DFT results

Q: What does HSE06 hybrid DFT give for a-HfO2/a-InGa3Zn2O8 interface with a nearby oxygen vacancy (0.7 Å into the amorphous InGa3Zn2O8 from interface 2, at a site bonded to 1 Ga + 1 Hf + 1 Zn) (remark: one site in one model; one charge is only metastable; not converged with the cell's size; a lower structure may be missing; this method missed its lab check)?
A: The (+2/+1) charge transition level above the VBM of amorphous InGa3Zn2O8 is 3.91 eV, the thermodynamic transition level (+2/+1), energy below the conduction band minimum of amorphous InGa3Zn2O8 is -1.05 eV, the (+2/+1) charge transition level above the VBM of amorphous HfO2 is 3.83 eV and the thermodynamic transition level (+2/+1), energy below the conduction band minimum of amorphous HfO2 is 1.73 eV.